Calculated properties

amorphous HfSiO4, reaction Si-O + H2 → Si-H + H-O of one molecule with one Si-O bond, at one 1.65 Å bond picked as typical, with the attacked Si bonded to 4 O, and the leaving O to 1 Si and 2 Hf at angles of 95° and 127° to the bond / PBE0-D3(BJ) on r2SCAN+rVV10 geometries (remark: the same calculation in r2SCAN+rVV10 missed its lab check on reaction energies; a learned potential made the glass; other bonds change too; the search is unsure in glasses with a metal) / reaction energy (from the free gas and the empty glass, negative if favourable) 1.30 eV
gas-phase dissociation SnCl3(NEtMe) → SnCl2(NEtMe) + Cl / r2SCAN-D4//ωB97X-D3(BJ) (remark: not checked against measurements) / bond dissociation energy at 0 K 3.11 eV
(101) face of alpha-cristobalite SiO2 carrying 4.9 hydroxyls per square nanometre as single silanols, Hf atom (in C13H17Hf; bonded to 11 C, and to O of the surface) of the adsorbed product of the step O-H* + Hf(MeCp)2Me(OMe) → O-Hf(MeCp)2Me* + MeOH, areal coverage of 0.61 per square nanometer / r2SCAN+rVV10 (remark: the product may have lower forms) / shortest bond length Hf-C 2.26 Å / longest bond length Hf-C 2.54 Å / bond length Hf-O (to the surface) 2.00 Å / height above the adsorbate-free surface's top heavy atom 2.1 Å
Ni-terminated CsCl-type NiAl(111) with a flat, clean surface, primitive surface cell / r²SCAN (remark: not checked against measurements) / fraction of electrons reflected into another band 0.09
an O vacancy near the interface of amorphous Al2O3 on amorphous InGaZn4O7, 0.1 Å into the amorphous Al2O3 from interface 1, total charge +2, reaction: H in the O vacancy + H on a nearby anion → the vacancy + H2 / r²SCAN (remark: one path at one site in one model; an end point may not be fully relaxed; the path dips below its start; not checked against measurements) / reaction energy (final less initial state) 0.20 eV
hexagonal wurtzite Al0.67Sc0.33N with a cation-site Ti fraction of 2.08% and an anion-site C fraction of 2.08%, zero external stress, random alloy modelled by one Al31Sc16TiCN47 SQS / LDA / longitudinal sound speed along c at open circuit 8.43 km/s
amorphous In-Ga-Zn oxide (In:Ga:Zn = 1:3:6), O vacancy (charge +1; the missing O was bonded to 1 Ga and 3 Zn; nearest metals Ga at 1.6 Å, Zn at 2.0 Å, Zn at 2.0 Å, Zn at 2.6 Å and Zn at 3.5 Å) / HSE06 on r2SCAN geometries (remark: not checked against measurements; a learned potential made the glass; this form is never the stable one in HSE06) / standard deviation of the whole ESR pattern from In, Ga and H hyperfine splittings 68.1 mT / standard deviation of the whole ESR pattern from In, Ga and H hyperfine splittings (without the nucleus that adds most) 3.3 mT / participation ratio of the spin (as a share of a cell of about 150 atoms) 0.041
AsGaIn≡As• near Al2O3 on As-terminated In0.5Ga0.5As(001), 1.4 Å into the In0.5Ga0.5As from interface 2, the lower As-terminated (001) face of In0.5Ga0.5As against Al2O3, total charge +1, reaction: As-H + H on an anion → bare As + H2 / HISS (remark: one path at one site in one model; the bonds that change differ from those named; not checked against measurements) / energy of the initial state relative to the neutral dangling bond alone, H2 in the gas and a hole at the valence edge of In0.5Ga0.5As -0.34 eV